Calculated properties

Task: estimate the DFT-r2SCAN result for monoclinic MgAc2PbO6 [#14].
Answer: energy separation between the two highest valence bands 0.10 eV

Q: What does DFT-r2SCAN give for Y2(SO4)3 [Pbcn]?
A: The energy separation between the two highest valence bands is 0.00 eV.

Task: estimate the DFT-r2SCAN result for trigonal Zn2CdRb3F9 [#164].
Answer: energy separation between the two highest valence bands 0.00 eV

Task: estimate the DFT-r2SCAN result for orthorhombic InAg2F5 [#63].
Answer: energy separation between the two highest valence bands 0.08 eV

Task: estimate the DFT-r2SCAN result for rhombohedral ScAg2TlF6 [#148].
Answer: energy separation between the two highest valence bands 0.00 eV

Task: estimate the r²SCAN+rVV10 result for monoclinic C14H8N2 [#14].
Answer: energy separation between the two highest valence bands 0.00 eV

Task: estimate the r²SCAN+rVV10 result for monoclinic YK3Sb2Te6 [#12].
Answer: energy separation between the two highest valence bands 0.18 eV

Q: What does DFT-r2SCAN give for hexagonal NbNaO2 [#194]?
A: The energy separation between the two highest valence bands is 0.23 eV.

Task: estimate the DFT-r2SCAN result for chalcopyrite zinc silicon phosphide.
Answer: energy separation between the two highest valence bands 0.06 eV

Task: estimate the r²SCAN+rVV10 result for monoclinic GaCuTe4Cl4 [#14].
Answer: energy separation between the two highest valence bands 0.00 eV

Task: estimate the DFT-r2SCAN result for RbMgH2F [P4/mmm].
Answer: energy separation between the two highest valence bands 2.06 eV

Task: estimate the DFT-r2SCAN result for monoclinic SnP4O12 [#15].
Answer: energy separation between the two highest valence bands 0.00 eV

Task: estimate the r²SCAN+rVV10 result for tetragonal MgRb2Br4 [#139].
Answer: energy separation between the two highest valence bands 0.01 eV

Task: estimate the r²SCAN+rVV10 result for tetragonal SnZn2Se4 [#111].
Answer: energy separation between the two highest valence bands 0.10 eV

Q: What does DFT-r2SCAN give for tetragonal Li2KAsS4 [#121]?
A: The energy separation between the two highest valence bands is 0.02 eV.

Q: What does r²SCAN+rVV10 give for tetragonal CaSr2SbN [#123]?
A: The energy separation between the two highest valence bands is 0.00 eV.